Calculated properties

formula; case; functional; mean outward relaxation of the nearest neighbours around the defect [Å]; max. displacement of host atoms [Å]
dhcp silver; neutral vacancy (V_Ag) (site 2 of 2), calculated in a cell of 36 atoms; PBEsol; -0.027; 0.028